First-principles data

AlPt3 in Pm-3m, #221; optB88-vdW; lowest optical phonon at the zone centre (negative if imaginary): 89.49 cm⁻¹
SrCaZrMnO6 in Pmmm, #47; MACE-MPA-0 (machine-learned potential); lowest optical phonon at the zone centre (negative if imaginary): -164.8 cm⁻¹